compound  space group  functional  calculated smallest direct gap [eV]
CdPbSSe  P-6m2, no. 187  PBEsol  0.524